First-principles data

ReWSe₄, ultrathin sheet by PBEsol => DOS near E_F (about ±0.2 eV) 0.280 states/eV per atom
Nb₅CN₄ [R-3m, #166], under an applied pressure of 6 GPa by WC => DOS near E_F (about ±0.2 eV) 0.414 states/eV per atom
CoNi₃Ge₂Si₂ [Pm, #6], +1% isotropic strain within the (001) plane by r2SCAN => DOS near E_F (about ±0.2 eV) 0.268 states/eV per atom
NiCuAl₂ [P4mm, #99] by revTPSS => DOS near E_F (about ±0.2 eV) 0.313 states/eV per atom, average band velocity magnitude at E_F 6.599 10⁵ m/s